Simulation summary

Task: estimate the r²SCAN+SOC result for the (001) surface of Ni3In2Bi2 in C2/m (15.7 Å film).
Answer: DOS within ~0.2 eV of E_F 0.512 states/eV per atom

Q: What does GGA-PBE give for an ultrathin sheet of SnTaSe₄ in P2/m, monoclinic (2 layers)?
A: The DOS within ~0.2 eV of E_F is 0.394 states/eV per atom.

Task: estimate the GGA-PBEsol result for the (100) surface plane of SnCu₂Ag in Pmn2₁, orthorhombic (6.7 Å film).
Answer: DOS within ~0.2 eV of E_F 0.378 states/eV per atom

Q: What does GGA-PBE give for HfPtGe2 in Pmn21?
A: The DOS within ~0.2 eV of E_F is 0.365 states/eV per atom.

Task: estimate the PBE+D3(BJ) result for the (100) surface of LaCuAl3 in I4mm (8.6 Å film).
Answer: DOS within ~0.2 eV of E_F 0.596 states/eV per atom

Q: What does GGA-PBE give for orthorhombic nickel monosilicide in Pnma, orthorhombic?
A: The DOS within ~0.2 eV of E_F is 0.266 states/eV per atom.

Task: estimate the GGA-PBEsol result for a (111) surface slab of FeNi₃ (about 8 Å thick, with Pt for the outermost Ni).
Answer: DOS within ~0.2 eV of E_F 0.798 states/eV per atom and maximum local spin moment 2.915 μ_B

Q: What does r2SCAN meta-GGA give for AuScSi in P-6m2, hexagonal?
A: The DOS within ~0.2 eV of E_F is 0.274 states/eV per atom.

Task: estimate the GGA-PBE result for FeNiB2 in P21/m.
Answer: DOS within ~0.2 eV of E_F 0.502 states/eV per atom

Q: What does GGA-PBEsol give for the (11-20) surface plane of NbTaC in P3m1, trigonal (4.7 Å film)?
A: The DOS within ~0.2 eV of E_F is 0.796 states/eV per atom.

Task: estimate the r2SCAN meta-GGA result for the (10-10) surface plane of vanadium aluminum carbide MAX phase (10.1 Å film).
Answer: DOS within ~0.2 eV of E_F 0.730 states/eV per atom

Q: What does PBE+D3(BJ) give for an ultrathin sheet of ordered Zr₀.₅Ti₀.₅Se₂ in P2/m, monoclinic (1 layer) (remark: doubtful)?
A: The DOS within ~0.2 eV of E_F is 0.169 states/eV per atom.

Task: estimate the GGA-PBE result for the (10-10) surface plane of zirconium mononitride in P6₃/mmc, hexagonal (8.3 Å film).
Answer: DOS within ~0.2 eV of E_F 0.386 states/eV per atom

Q: What does GGA-PBEsol give for the (100) surface of Pd2Ni3 in C2/m (3.7 Å film)?
A: The DOS within ~0.2 eV of E_F is 1.900 states/eV per atom, the DOS spin polarization near E_F is -79.22 % and the maximum local spin moment is 0.919 μ_B.

Task: estimate the DFT-LDA result for an ultrathin sheet of GaCCl in P-3m1, trigonal (2 layers).
Answer: DOS within ~0.2 eV of E_F 0.120 states/eV per atom

Q: What does GGA-PBEsol give for GaSc in Pm-3m, cubic?
A: The DOS within ~0.2 eV of E_F is 0.470 states/eV per atom and the avg. Fermi velocity v_F is 4.064 10⁵ m/s.

Task: estimate the WC result for MoSi2-type Ni₂Ta.
Answer: DOS within ~0.2 eV of E_F 0.453 states/eV per atom and avg. Fermi velocity v_F 4.075 10⁵ m/s

Task: estimate the LDA (VWN) result for the (0001) surface plane of hcp titanium (20.9 Å film).
Answer: DOS within ~0.2 eV of E_F 1.404 states/eV per atom

Task: estimate the GGA-PBEsol result for the (10-10) surface of RuAl2 in P-3m1 (4.9 Å film).
Answer: DOS within ~0.2 eV of E_F 0.628 states/eV per atom

Q: What does DFT-LDA give for a sheet of TiS2 in P-3m1 (1 layer) (remark: doubtful: the average over energy may be far from the value at the Fermi level itself, and can even change the other way)?
A: The DOS within ~0.2 eV of E_F is 0.176 states/eV per atom.

Task: estimate the DFT-LDA result for SnVS₂Se₂ in Pm, monoclinic.
Answer: DOS within ~0.2 eV of E_F 0.509 states/eV per atom, DOS spin polarization near E_F 18.99 % and maximum local spin moment 0.534 μ_B

Q: What does GGA-PBEsol give for Zr₂HfCN₂ in P-3m1, trigonal?
A: The DOS within ~0.2 eV of E_F is 0.283 states/eV per atom, the G_VRH is 175.4 GPa, the VRH-averaged elastic modulus E is 428.9 GPa, the stiffness matrix element C11 is 485.6 GPa, the stiffness matrix element C12 is 133.7 GPa and the stiffness matrix element C13 is 159.2 GPa.

Q: What does GGA-PBE give for the (010) surface plane of TiHf₂C₃ in Cmmm, orthorhombic (20.3 Å film)?
A: The DOS within ~0.2 eV of E_F is 0.128 states/eV per atom.

Task: estimate the GGA-PBE result for the (101) surface plane of tetragonal diplatinum silicide (9.8 Å film).
Answer: DOS within ~0.2 eV of E_F 0.281 states/eV per atom

Q: What does r2SCAN meta-GGA give for an ultrathin sheet of Mo₂WNbS₈ in Pm, monoclinic (1 layer)?
A: The DOS within ~0.2 eV of E_F is 0.286 states/eV per atom.

Task: estimate the PBE+D2 result for a sheet of tetragonal FeTe in P4/nmm (2 layers).
Answer: DOS within ~0.2 eV of E_F 0.661 states/eV per atom, DOS spin polarization near E_F 24.57 % and maximum local spin moment 2.208 μ_B

Task: estimate the GGA-PBE result for VHfS₄ in P2/m, monoclinic.
Answer: DOS within ~0.2 eV of E_F 0.460 states/eV per atom, DOS spin polarization near E_F 88.85 % and maximum local spin moment 1.147 μ_B

Q: What does GGA-PBE give for the (110) surface of HfTi3 in P4/mmm (8.5 Å film)?
A: The DOS within ~0.2 eV of E_F is 1.614 states/eV per atom.

Q: What does GGA-PBEsol give for the (11-20) surface plane of MoHfN₂ in P-6m2, hexagonal (8.8 Å film)?
A: The DOS within ~0.2 eV of E_F is 0.449 states/eV per atom.

Task: estimate the r2SCAN meta-GGA result for fcc platinum.
Answer: DOS within ~0.2 eV of E_F 1.796 states/eV per atom and avg. Fermi velocity v_F 4.248 10⁵ m/s

Task: estimate the DFT-LDA result for the (100) surface plane of NiCoHfSi₂ in I-4m2, tetragonal (5.6 Å film).
Answer: DOS within ~0.2 eV of E_F 0.966 states/eV per atom and maximum local spin moment 0.002 μ_B

Task: estimate the GGA-PBE result for the (001) surface plane of B20 rhenium monosilicide (9.5 Å film).
Answer: DOS within ~0.2 eV of E_F 0.582 states/eV per atom